{"formula": "GaTa₄C₃", "sg": "P6₃/mmc", "case": "wavelength: 633, thickness: 10", "xc": "DFT (r2SCAN)", "minimum plasma frequency over polarization directions [eV]": 3.51, "second-highest principal plasma energy divided by the highest": 1, "reflectance R at λ = 633 nm [%]": 56, "plasmonic FOM (−Re ε/Im ε) at 633 nm": 0.00, "perceptual lightness L*": 81, "red–green coordinate a*": -4}